First-principles data

Q: What does r2SCAN+rVV10 give for CsTi3Bi4 in R-3m?
A: The mean surface energy of the equilibrium shape is 0.35 J/m², the share of the equilibrium shape on its main form of face is 70 %, the flatness of the equilibrium shape is 4.34, the elongation of the equilibrium shape is 1, the sphericity of the equilibrium shape is 0.65 and the formation energy of a 5 nm particle is -0.277 eV per atom.